Computed values

Crystal, Space group, Method, "Calculated excess of the least direct gap over the band gap by G0W0, before the exciton [eV]"
Mg4ZnO5, I4/m, G0W0 from r²SCAN, 0.67